According to LDA, a GaSe-supported SnSSe layer (Se-Sn-S bottom to top) in AbbA BaC registry (stacking listed bottom to top, anions in uppercase, layers strained to a common in-plane lattice constant) (remark: not checked against measurements) has an interlayer separation measured between the facing planes of atoms of 3.021 angstrom, a change in electrostatic potential from the bottom vacuum to the top vacuum of -395.8 mV, a frequency of the shearing vibration between rigid layers of 15.7 cm^-1 and a rigid-layer breathing mode frequency of 28.7 cm^-1.